First-principles data

gaseous CH3I, 10 Pa in 100 Pa of N2 / unimolecular rate theory on ωB97M(2)//PBE0-D3(BJ) (remark: the same calculation in ωB97M-V missed its lab check on main-group rates) / log10 of an upper bound on the total one-step unimolecular decomposition rate in s⁻¹ at 100 °C -20.6 / log10 of an upper bound on the total one-step unimolecular decomposition rate in s⁻¹ at 200 °C -13.9 / log10 of an upper bound on the total one-step unimolecular decomposition rate in s⁻¹ at 300 °C -9.5 / log10 of an upper bound on the total one-step unimolecular decomposition rate in s⁻¹ at 400 °C -6.4 / lower bound on the temperature at which the total one-step unimolecular decomposition rate reaches 0.01 s⁻¹ 635 °C
HfO₂ (polar orthorhombic Pca2₁) doped with Sr on 9.38% of the cation sublattice and charge-balanced by vacancies on 4.69% of O sites, no applied stress, random alloy modelled by one Hf₂₉Sr₃O₆₁ SQS, single-domain, axis convention: 1 the longest axis, 3 parallel to P on the fluorite-referenced branch / HSE06 hybrid DFT (remark: not checked against measurements; the polar phase is strongly distorted) / elastic stiffness coefficient c11 (Voigt notation) 279 GPa / elastic stiffness coefficient c22 (Voigt notation) 348 GPa / elastic stiffness coefficient c33 (Voigt notation) 318 GPa / elastic stiffness coefficient c23 (Voigt notation) 127 GPa / elastic stiffness coefficient c13 (Voigt notation) 76 GPa / elastic stiffness coefficient c12 (Voigt notation) 106 GPa
AbA CaC AbA polytype of 3-layer H-MoTe₂, stacking written from the bottom layer up, anion sites capitalized, field-effect doping with two symmetric gates, 300 K electronic temperature, no relaxation upon doping / rev-vdW-DF2 with spin-orbit coupling (remark: not checked against measurements; rough if the carriers fill a light pocket) / Fermi energy minus valence-band-edge energy at a sheet hole density of 3×10¹³ cm⁻² -38 meV / Fermi energy minus valence-band-edge energy at a sheet hole density of 1×10¹³ cm⁻² 3 meV / Fermi energy minus valence-band-edge energy at a sheet hole density of 0.3×10¹³ cm⁻² 38 meV / EF − E_CBM at an electron doping of 0.3×10¹³ cm⁻² -65 meV / EF − E_CBM at an electron doping of 1×10¹³ cm⁻² -32 meV / EF − E_CBM at an electron doping of 3×10¹³ cm⁻² 4 meV
YMgTl (P-62m), r2SCAN structure / r2SCAN with spin–orbit coupling / ⟨vF⟩ 3.88 ×10⁵ m/s
titanium substituted for tungsten at the (114)[11̄0] symmetrical tilt grain boundary in C11b-structured WSi₂, areal solute density 1/0.82 nm⁻² / r2SCAN meta-GGA (remark: not checked against measurements) / solute-induced change in the work of separation per solute atom in the Rice-Wang model, lowest-energy site on either fracture surface (negative = embrittling) -0.30 eV / areal change in separation energy caused by the solute, for the most favorable site on either fracture surface -0.06 J/m2 / free surface segregation energy E_seg (bulk WSi₂ substitutional reference, solute in its lowest-energy site on either fracture surface, exothermic negative) -1.07 eV
amorphous Si₃N₄ with 4.3 NH₂ and 4.3 NH per 100 Å² of surface, reaction N-H* + MoCp2H2 → N-MoH2(C5H5)* + CpH (MoCp2H2 = bis(cyclopentadienyl)dihydridomolybdenum) at a full inhibitor layer of acetylacetone (enol) (bound by Hacac + NH2* → C5H7O2* + NH3; 3.4 per nm²), 10 Pa gas pressure, 1.16 nm² cell / transition-state theory on optB88-vdW//r2SCAN+rVV10 (remark: not checked against measurements; a structure isn't fully relaxed; from a constrained structure, not a true saddle; its edge-sharing tetrahedra may be unusually reactive; one patch of a glass that a learned potential made; the final products' energy is unknown; the slab has a lower form; with estimated vibrations) / log₁₀ of the net reaction rate per surface site (s⁻¹) at 150 °C, side reactions ignored -84.4 / log₁₀ of the net reaction rate per surface site (s⁻¹) at 250 °C, side reactions ignored -68.6 / log₁₀ of the net reaction rate per surface site (s⁻¹) at 350 °C, side reactions ignored -57.8
w-Al₀.₆₇Sc₀.₃₃N:Ga with Ga at 16.7% of cation sites, (0001) film, +1% biaxial strain, one Al₂₄Sc₁₆Ga₈N₄₈ SQS / r2SCAN+rVV10 (remark: this method missed its lab check) / square of the thickness-mode electromechanical coupling factor kt 23.5 %
bilayer of H-WSTe (Te-W-S from the bottom) on WSe2 sliding from AbA BcB to AbA CaC stacking, stacking order: bottom → top, anions: uppercase, in-plane lattices: strained to match / rev-vdW-DF2 (remark: not checked against measurements; sensitive to the choice of valence shells) / interlayer binding energy for AbA CaC stacking 23.11 meV/Å² / sliding energy barrier from AbA CaC stacking 19.84 meV per unit cell / activation energy per unit area for sliding away from the AbA CaC registry 2.076 meV/Å² / sliding barrier (out of AbA BcB stacking) 11.75 meV per unit cell / interlayer τ_max (sliding from AbA CaC) 516 MPa
amorphous oxide with a metal composition of In:Ga:Zn = 2:3:1, In atom (bonded to 5 O at 2.04 to 2.25 Å), pristine structure from quench run 2 / HSE06 on r2SCAN geometries (remark: such values missed their lab check, which had only other elements; a learned potential made the glass) / ¹¹⁵In NQCC (C_Q) 164 MHz
B1 ScN / optB88-vdW//rev-vdW-DF2 (remark: not checked against measurements) / ΔfH at T = 298 K, harmonic, referenced to Sc(s) + N₂(g) at p(N₂) = 1 bar -2.169 eV atom⁻¹
1T-HfS₂ (P3̄m1, no. 164), As at the Hf position (As_Hf), chemical potentials referenced to the elemental phases / HSE06 hybrid DFT (remark: a hybrid suits this metal reservoir poorly; not checked against measurements) / midgap formation energy 5.47 eV / favored charge state for the Fermi level at the gap center -1 e / formation energy (charge 0, Fermi level at VBM) 6.03 eV / formation energy (charge -1, Fermi level at VBM) 6.39 eV
diamond cubic Si (Fd3̄m, no. 227), substitutional Bi atom (Bi_Si), in the q = +1 charge state / HSE06 hybrid DFT (remark: from a small supercell, whose images affect the defect strongly) / on-site IFC of Bi (isotropic) 12.6 eV/Å²
the aqueous cleavage of the Ge-O bond of GeCl(OH)2-OGeH3 (a cluster model of GeO2) by HF2⁻, 3 further explicit waters, etchant at 1 mol/L, associative path / ωB97M-V/C-PCM//B3LYP-D4 (remark: this method missed its lab check) / Δ‡G at 25 °C (greatest increase from the reactants or any preceding local minimum) 43.6 kJ/mol / base-10 logarithm of the per-bond Eyring rate in s⁻¹ at 25 °C and an etchant concentration of 1 mol L⁻¹ 5.2
the Si adatom on Lu/Si-terminated CrB-type LuSi(001), ideal cut / RPBE (remark: the same calculation in r2SCAN missed its lab check on pure metals' adatoms; this ideal face wouldn't be stable in equilibrium) / migration energy along [100] 1.37 eV / Em⊥, migration barrier perpendicular to the [100] direction 1.65 eV
methylated amorphous SiO2 (a model of SiOCH), with 2.8 Si-CH3 and 1.4 OH per nm², reaction Ru(chd)(CO)3 → Ru(chd)(CO)2* + CO (Ru(chd)(CO)3 = tricarbonyl(1,3-cyclohexadiene)ruthenium) at a full inhibitor layer of (dimethylamino)trimethylsilane (bound by SiMe3(NMe2) + H* → SiC3H9* + C2H7N; 0.7 per nm²), 1.45 nm² cell, gas at 10 Pa / transition-state theory on rev-vdW-DF2//r2SCAN+rVV10 (remark: not checked against measurements; a product has no bond to the surface, and might desorb; one patch of a glass that a learned potential made; the slab may have a lower form; with estimated vibrations) / log₁₀ of the net reaction rate per surface site (s⁻¹) at 150 °C, side reactions ignored -16.2 / log₁₀ of the net reaction rate per surface site (s⁻¹) at 250 °C, side reactions ignored -13.4 / log₁₀ of the net reaction rate per surface site (s⁻¹) at 350 °C, side reactions ignored -11.4
O-site Cl dopant in amorphous InGaZnO (In/Ga/Zn = 2/1/2), on O site, pre-defect bond distances to Zn/In/In = 1.98/2.08/2.09 Å, EC − EF = 0, w.r.t. ½Cl₂ and ½O₂ / HSE06 hybrid DFT (remark: a learned potential made the glass; not checked against measurements; one site in one model) / defect formation energy E^f[X^q] for q = +1 1.21 eV
C impurity at the Sigma 11 (332) symmetric tilt boundary about [11̄0] in fcc Cu, areal solute density 1/1.20 nm⁻² / DFT (PBEsol) (remark: the same calculation in r2SCAN missed its lab check) / solute trapping energy at the most stable trap site relative to an interstitial site in bulk Cu, negative if trapped -0.96 eV
low-density a-InGaZnO₄ model with ρ = 5.53 g·cm⁻³, O atom (bonded to 3 In and 1 Zn; 3.05 Å from the defect) at interstitial H (charge +1; as a hydroxyl; nearest metals In at 2.6 Å, In at 2.7 Å, Zn at 2.8 Å, Zn at 3.0 Å and In at 3.1 Å) / r2SCAN meta-GGA (remark: such values missed their lab check; a learned potential made the glass) / ¹⁷O C_Q -2.04 MHz / η (EFG) 0.34
amorphous oxide with a metal composition of In:Ga:Zn = 1:4:1, H atom (of a hydroxyl; nearest O at 0.969 and 2.13 Å; its O has Ga at 1.86 Å (which has 4 O), Zn at 2.02 Å (5 O)) at interstitial H (charge +1; as a hydroxyl; nearest metals Ga at 2.3 Å, Zn at 2.5 Å, Ga at 2.5 Å, Ga at 2.5 Å and Zn at 2.8 Å) / HSE06 on r2SCAN geometries (remark: such values missed their lab check, which had only other elements; a learned potential made the glass) / ²H quadrupolar coupling constant (C_Q) 0.287 MHz / η (EFG) 0.06
CH₃F adsorbed on the (110) facet of Al₃Ti with Al as the terminating layer / detailed balance with unit sticking on optB88-vdW//rev-vdW-DF2 (remark: the same calculation in rev-vdW-DF2 missed its lab check on binding energies) / log10 k_des (s⁻¹) at 200 °C 12.0 / log10 k_des (s⁻¹) at 300 °C 12.3 / log10 k_des (s⁻¹) at 400 °C 12.5
formation of cyclo[CH(Si)CHCHCHCH]* and H* from cyclo[CH(SiH)CHCHCHCH]* on the Si termination of tetragonal MoSi₂(112) / harmonic transition-state theory on r2SCAN+rVV10//rev-vdW-DF2 (remark: the same calculation in rev-vdW-DF2 missed its lab check on barriers; the surface itself rearranges; the barrier may be too low, as DFT didn't follow the whole path) / 200 °C forward rate constant, log10(k/s⁻¹) 6.2 / 300 °C forward rate constant, log10(k/s⁻¹) 7.6 / 400 °C forward rate constant, log10(k/s⁻¹) 8.6 / log10(k_rev/s⁻¹) at 300 °C, per site at unit coverages 5.1
a free-standing (011) film of 8 cation layers cut from monoclinic (P21/c) HfO2, with 3 HF taken up on each face per 37 Å² cell / r2SCAN+rVV10 (remark: not checked against measurements; sensitive to the arrangement of H; the k-mesh can miss a band edge) / electron affinity from the bulk CBM, averaged over both surfaces 3.27 eV
the gas-phase reaction TeMe → Te + Me / PBE0-D3(BJ) (remark: spin-orbit coupling is treated only roughly) / DH_298 (bond dissociation enthalpy) 231.1 kJ/mol / ΔS of reaction at T = 298 K and p = 1 bar 115 J/(mol K)
clean InP(110) surface, surface P atom (bonded to 3 In; level with the surface's top heavy atom; one of 6 alike) / HSE06 ΔSCF on r2SCAN+rVV10 geometries / P 2p3/2 photoelectron peak position on a vacuum-referenced binding-energy scale calibrated with one experimental line 133.17 eV / P 2p3/2 BE shift from the substrate signal -0.17 eV